Computed values

Crystal	Symmetry	System	Theory	Remark	Result
Ti<sub>3</sub>Zn<sub>3</sub>N	Fd-3m	Cu<sub>Zn</sub> defect (12-fold site), substituted fraction x = 1/12	GGA-PBEsol	-	cell length a 11.31 Å; mean distance between the dopant and its 12 nearest neighbours 2.684 Å; volume change per atom -0.478 %
trirutile-type magnesium tantalate	-	Pt<sub>Mg</sub> defect, substituted fraction x = 1/4	LDA	doubtful: it includes the strain energy of another functional's geometry	substitution energy E<sub>sub</sub> 7.19 eV
PtCoO<sub>2</sub> delafossite	-	-	TM	-	average DOS within approximately ±0.4 eV of the Fermi level 0.230 states/eV per atom
ZnNbF<sub>6</sub>	P312	(11-20)-oriented surface, thickness t = 12.5 Å	HSEsol	-	calculated bandgap energy 0.00 eV
Y<sub>2</sub>IrNi<sub>3</sub>	R-3m	-	PBEsol+DMFT	-	highest long-lived on-site d-electron moment in the paramagnetic (PM) phase 0.099 Bohr magnetons; largest unscreened (instantaneous) d-shell local moment 1.034 Bohr magnetons
Mg2Ni3Si	R-3m	neutral N interstitial, 24-atom cell, from the pure elements	GGA-PBEsol	-	formation enthalpy 1.09 eV
Mo2O2I7Cl	P1	-	r2SCAN+rVV10	-	average volume per atom 29.8 Å³ per atom
Cu<sub>4</sub>Rh<sub>2</sub>Al<sub>9</sub>	R3	-	SOGGA11	-	calculated bandgap energy 0.00 eV
MgNi<sub>2</sub>O<sub>4</sub>	C2/m	neutral v<sub>Ni</sub> defect (site 2 of 3), 28-atom supercell	HSE	-	average DOS within approximately ±0.4 eV of the Fermi level 0.001 states/eV per atom; net spin magnetization integrated over the cell 4 Bohr magnetons; highest spin moment of any atom 1.702 Bohr magnetons
MoAl<sub>4</sub>	Cm	Ni<sub>Al</sub> defect (site 2 of 7), substituted fraction x = 1/24	MACE-MPA-0 (machine-learned potential)	-	substitution energy E<sub>sub</sub> 0.68 eV
YScRhPt	P4mm	(110)-oriented surface, thickness t = 4.7 Å	LDA	-	E<sub>vac</sub> − E<sub>F</sub> 3.65 eV
InAl<sub>3</sub>N<sub>3</sub>P	Pm	neutral v<sub>Al</sub> defect (site 1 of 3), 32-atom cell, chemical potentials of the pure elements	HSE	doubtful: it includes the strain energy of another functional's geometry	formation enthalpy 6.80 eV
Cu<sub>4</sub>ZrS<sub>4</sub>	I-42m	(001)-oriented surface, thickness t = 16.0 Å	HSE	-	average nearest-neighbor distance 2.341 Å; extent of the slab's atomic coordinates along the surface normal 13.57 Å; min. internuclear distance 2.268 Å
CsK<sub>2</sub>OsO<sub>4</sub>	I-4m2	(100)-oriented surface, thickness t = 16.0 Å	GGA-PBEsol	-	average DOS within approximately ±0.2 eV of the Fermi level 0.652 states/eV per atom; spin polarisation in the vicinity of the Fermi level 98.12 %; highest spin moment of any atom 0.509 Bohr magnetons
ordered ZnTe<sub>0.25</sub>Se<sub>0.75</sub>	R-3m	-	PET-MAD-S 1.6+D3(BJ) (machine-learned potential)	-	average volume per atom 23.7 Å³ per atom
RbGaH2	Pnma	-	DD-PBE0	-	calculated widest band gap in the vicinity of the Fermi level 2.565 eV; calculated highest occupied to lowest unoccupied eigenvalue gap 2.565 eV